First-principles data

Cu in Fm-3m, Mg-Mg pair (Mg on Cu's site), 108-site supercell by DFT (r2SCAN) (remark: not checked against measurements; only an order of magnitude, with no vibrational entropy) => log₁₀ Keq for the pairing reaction X + Y ⇌ XY at 100 °C (dilute limit, concentrations normalized per host atom) 1.4, log₁₀ Keq for the pairing reaction X + Y ⇌ XY at 400 °C (dilute limit, concentrations normalized per host atom) 1.3
GaN, complex formed by a fluorine atom occupying a nitrogen lattice site and a fluorine atom occupying a nitrogen lattice site (F_N–F_N), charge +1, spin 1/2, about C1 symmetry, nucleus: N with 4 Ga at 1.94 to 1.95 Å, 1.95 Å from the atom with the most spin by hybrid DFT (HSE06) (remark: this charge is never the stable one) => isotropic part of the nitrogen-14 hyperfine tensor 28.6 MHz, dipolar hyperfine coupling T of ¹⁴N (A∥ = A_iso + 2T) 3.28 MHz, ∫(ρ↑ − ρ↓) dV over the atom's Voronoi cell 0.072 electrons, integrated s spin density inside the atomic PAW sphere 0.010 electrons, p-orbital spin population in the atom's PAW sphere 0.044 electrons
GaSb, gallium vacancies, charge -3, no free-carrier scattering, 1e20 defects/cm³ by r2SCAN + T-matrix and Boltzmann transport (remark: this method missed its lab check on dopants that give free carriers; the defect's scattering is probably a little low; a lower structure may have been missed; this charge state may not be the stable one) => lattice thermal conductivity reduction at 300 K 66 %, defect-induced thermal resistivity at 300 K 53 m K/kW
cubic Mo₃Al in #223, zirconium atom occupying a molybdenum lattice site (Zr_Mo) by optB86b-vdW on r2SCAN geometries (remark: not checked against measurements) => heat of solution of zirconium (references: bulk Zr and bulk Mo) 0.20 eV
gaseous OsCl, name: osmium monochloride by G0W0@ωB97X-D3(BJ)//ωB97X-D3(BJ) (remark: not checked against measurements) => EB of occupied level 7 (numbered from the HOMO, degenerate levels grouped) 12.0 eV, EB of occupied level 8 (numbered from the HOMO, degenerate levels grouped) 12.9 eV, EB of occupied level 9 (numbered from the HOMO, degenerate levels grouped) 13.5 eV, EB of occupied level 10 (numbered from the HOMO, degenerate levels grouped) 13.9 eV, EB of occupied level 11 (numbered from the HOMO, degenerate levels grouped) 24.8 eV
HfZrO₄ in #7, cobalt atom occupying a hafnium lattice site (Co_Hf), polar orthorhombic phase, Hf and Zr in alternate (001) planes, charge -2, spin 3/2, about C1 symmetry, nucleus: O with 2 Zr at 1.98 to 2.08 Å and 1 Co at 2.13 Å, 2.13 Å from the atom with the most spin, mean of 2 alike by hybrid DFT (HSE06) => smallest-magnitude principal value of the ¹⁷O hyperfine tensor -8.04 MHz, ¹⁷O principal hyperfine coupling constant (middle by magnitude) -8.60 MHz, oxygen-17 hyperfine interaction tensor eigenvalue farthest from zero -15.1 MHz, A_iso^core(¹⁷O) 1.26 MHz
beta-Ga₂O₃, complex formed by a calcium atom occupying a gallium lattice site and an oxygen vacancy (Ca_Ga–V_O), on the O site with 3 Ga neighbours at a mean 1.91 Å and the Ga site with 6 O neighbours at a mean 2.00 Å, net spin 1 μB at charge +2 and 0 μB at charge +1, in a metastable form at charge +2 by DD-r2SCAN + one-dimensional multiphonon theory with HSE06 coupling (remark: the carrier changes its orbital on the way; the host also self-traps holes; from an extrapolated curve; the repulsion is overstated; such values missed their lab check badly, and real capture can be far faster) => σp(T = 300 K) for direct multiphonon capture of a hole at a defect of charge +1 4.3e-19 cm²
reaction Ir(EtCp)(chd)* + H* → Ir(chd)* + EtCpH* on Ir(100), EtCpH: 1-ethylcyclopentadiene, chd: 1,3-cyclohexadiene by r2SCAN+rVV10//rev-vdW-DF2 (remark: this method puts whole depositions too far uphill; an adsorbed state has a lower form, perhaps behind a barrier) => reaction energy for separately adsorbed reactants and products -3.65 eV